Calculated properties

r²SCAN+rVV10 run on K3Pb2NpTe6 in C2/m, No. 12 finished: N_6s(EF) of Pb in states/(eV·Pb atom) = 0.27, N_6p(EF) of Pb in states/(eV·Pb atom) = 0.025, N_6d(EF) of Np in states/(eV·Np atom) = 0.12, N_5f(EF) of Np in states/(eV·Np atom) = 0.46, N_5s(EF) of Te in states/(eV·Te atom) = 0.002, N_5p(EF) of Te in states/(eV·Te atom) = 0.57
r²SCAN+rVV10 run on Ba6As3O in Cmc21 finished: N_5d(EF) of Ba in states/(eV·Ba atom) = 0.30, N_4s(EF) of As in states/(eV·As atom) = 0.019, N_4p(EF) of As in states/(eV·As atom) = 0.091, N_2p(EF) of O in states/(eV·O atom) = 0.024
DFT-r2SCAN run on Pd6Pt2Bi in C2/m, No. 12 finished: N_4d(EF) of Pd in states/(eV·Pd atom) = 0.88, N_5d(EF) of Pt in states/(eV·Pt atom) = 1.27, N_6s(EF) of Bi in states/(eV·Bi atom) = 0.12, N_6p(EF) of Bi in states/(eV·Bi atom) = 0.24
DFT-r2SCAN run on RhPdGe2 in Pmn21, No. 31 finished: N_4d(EF) of Rh in states/(eV·Rh atom) = 0.51, N_4d(EF) of Pd in states/(eV·Pd atom) = 0.19, N_4s(EF) of Ge in states/(eV·Ge atom) = 0.044, N_4p(EF) of Ge in states/(eV·Ge atom) = 0.20